ZnPt3O6 (Cmmm) / Boltzmann equation in the hybrid HSE06 / off-diagonal share of the lattice thermal conductivity at 300 K in an HSE06 BTE calculation 0.90 % / κL anisotropy (max/min) at 300 K from the HSE06 phonon BTE 1.81 / HSE06-BTE phonon thermal conductivity at 300 K, minimised over all directions 16.93 W/m·K / mode-averaged relative phonon linewidth ⟨Γ/ω⟩ (HSE06 + BTE, 300 K) 1.32 % / κl,avg (HSE06, T = 300 K) 23.3 W/m·K
Ca6Al2O (C2/m) / Boltzmann equation in the hybrid HSE06 / off-diagonal share of the lattice thermal conductivity at 300 K in an HSE06 BTE calculation 13.30 % / mean phonon Γ/ω (HSE06, 300 K) 4.5 %
CuAlSeS (I212121) / Boltzmann equation in the hybrid HSE06 / off-diagonal share of the lattice thermal conductivity at 300 K in an HSE06 BTE calculation 2.58 % / κL anisotropy (max/min) at 300 K from the HSE06 phonon BTE 1.10 / HSE06-BTE phonon thermal conductivity at 300 K, minimised over all directions 4.60 W/m·K / mode-averaged relative phonon linewidth ⟨Γ/ω⟩ (HSE06 + BTE, 300 K) 2.90 % / κl,avg (HSE06, T = 300 K) 4.9 W/m·K
PbFCl-type lanthanum fluorosulfide / Boltzmann equation in the hybrid HSE06 / off-diagonal share of the lattice thermal conductivity at 300 K in an HSE06 BTE calculation 4.25 % / κL anisotropy (max/min) at 300 K from the HSE06 phonon BTE 1.06 / HSE06-BTE phonon thermal conductivity at 300 K, minimised over all directions 3.94 W/m·K / mode-averaged relative phonon linewidth ⟨Γ/ω⟩ (HSE06 + BTE, 300 K) 2.43 % / HSE06-BTE ⟨κl⟩ at 300 K 4.10 W/m·K / isotropically averaged κph for 20 nm grains at 300 K at the HSE06 level 2.22 W/m·K
MgBeS2 (I-42d) / Boltzmann equation in the hybrid HSE06 / off-diagonal share of the lattice thermal conductivity at 300 K in an HSE06 BTE calculation 1.01 % / κL anisotropy (max/min) at 300 K from the HSE06 phonon BTE 1.21 / HSE06-BTE phonon thermal conductivity at 300 K, minimised over all directions 21.61 W/m·K / mode-averaged relative phonon linewidth ⟨Γ/ω⟩ (HSE06 + BTE, 300 K) 0.58 % / HSE06-BTE ⟨κl⟩ at 300 K 24.57 W/m·K / isotropically averaged κph for 20 nm grains at 300 K at the HSE06 level 6.31 W/m·K
Al6Ge5 (R-3c) / Boltzmann equation in the hybrid HSE06 / off-diagonal share of the lattice thermal conductivity at 300 K in an HSE06 BTE calculation 4.34 % / κL anisotropy (max/min) at 300 K from the HSE06 phonon BTE 1.14 / HSE06-BTE phonon thermal conductivity at 300 K, minimised over all directions 6.09 W/m·K / mode-averaged relative phonon linewidth ⟨Γ/ω⟩ (HSE06 + BTE, 300 K) 1.95 % / HSE06-BTE ⟨κl⟩ at 300 K 6.37 W/m·K / isotropically averaged κph for 20 nm grains at 300 K at the HSE06 level 1.5 W/m·K
zinc-blende magnesium sulfide / Boltzmann equation in the hybrid HSE06 / off-diagonal share of the lattice thermal conductivity at 300 K in an HSE06 BTE calculation 0.45 % / κL anisotropy (max/min) at 300 K from the HSE06 phonon BTE 1.00 / HSE06-BTE phonon thermal conductivity at 300 K, minimised over all directions 42.40 W/m·K / mode-averaged relative phonon linewidth ⟨Γ/ω⟩ (HSE06 + BTE, 300 K) 0.65 % / κl,avg (HSE06, T = 300 K) 42.4 W/m·K
CaTiV(PO4)3 (R3c) / Boltzmann equation in the hybrid HSE06 / off-diagonal share of the lattice thermal conductivity at 300 K in an HSE06 BTE calculation 29.18 % / mode-averaged relative phonon linewidth ⟨Γ/ω⟩ (HSE06 + BTE, 300 K) 2.96 %